Calculated properties

r2SCAN gives BaYMg<sub>17</sub> (R3m) a calculated band gap of 0.00 eV.